PET-MAD-S 1.6 (machine-learned potential) run on cubic perovskite BaMoO3, +2.4% equibiaxial strain in (001) finished: lowest optical-branch frequency at the BZ center (negative for an imaginary mode) = 133.0 1/cm
r²SCAN run on ordered AlP0.5Sb0.5 (Pmc21), external pressure of 2 GPa finished: lowest optical-branch frequency at the BZ center (negative for an imaginary mode) = 55.93 1/cm, average κ_L at 300 K = 33.74 W m-1 K-1, isotropic average of the lattice thermal conductivity tensor at 300 K in the absence of isotopic disorder = 34.27 W m-1 K-1
HSE run on TiTa2SiC4 (P3m1) finished: stiffness matrix element C33 = 366.8 GPa, stiffness matrix element C44 = 62.04 GPa, VRH Poisson's ratio = 0.316, longitudinal acoustic velocity (polycrystalline average) = 6.425 km/s, shear sound speed (polycrystalline) = 3.335 km/s, Θ_D (elastic) = 475.6 K
PBEsol+DMFT run on Fe2Cu3 (I4/mmm) finished: largest long-lived d-shell local moment in the paramagnetic state = 2.245 μ_B, largest equal-time local magnetic moment of any d shell = 2.563 μ_B
HSE run on AuIn2 (I4/mcm) finished: lowest optical-branch frequency at the BZ center (negative for an imaginary mode) = 38.03 1/cm
HSE run on TiMoCu (P4/nmm), +1.5% equibiaxial strain in (100) finished: average DOS within approximately ±0.2 eV of the Fermi level = 0.384 states/eV per atom
MS-B86bl run on YPd (Cmcm) (remark: doubtful) finished: mean carrier speed at the Fermi energy = 4.543 10⁵ m/s
GGA-PBEsol run on ScLa (P4/nmm) finished: out-of-plane (c-axis) ρλ product = 29.24 10⁻¹⁶ Ω m²
r²SCAN run on V2Mn (I4/mmm), -0.5% equibiaxial strain in (110) (remark: without LO-TO splitting) finished: highest-frequency Γ mode without LO–TO splitting = 373 1/cm
rev-vdW-DF2 run on ordered ReS0.75Se1.25 (P3m1) (remark: doubtful: it relaxed to a cell whose proportions differ from the given one's by over 8%) finished: average DOS within approximately ±0.4 eV of the Fermi level = 0.769 states/eV per atom
r²SCAN run on In4Ga2P3As3 (P3m1), at 4 GPa finished: average volume per atom = 23.9 Å³ per atom
GGA-PBEsol run on Cs2La2SSe3 (P3m1), +0.75% biaxial strain in the (0001) plane finished: low-frequency dielectric constant = 12.9
TPSS run on YNiAs (P63/mmc) finished: average volume per atom = 18.0 Å³ per atom
r2SCAN+D3(BJ)-ATM run on InAl4P2As3 (R3m) finished: average volume per atom = 22.7 Å³ per atom
HSE06+D3(BJ) run on HfSn2S4Se2 (P-3m1) finished: lowest optical-branch frequency at the BZ center (negative for an imaginary mode) = 24.21 1/cm
SevenNet-l3i5 (machine-learned potential) run on hexagonal LiO, sheared by +1.5% between the [0001] and [11-20] axes finished: total energy per atom referenced to zero strain = 0.179 meV atom⁻¹, τ = 0.458 GPa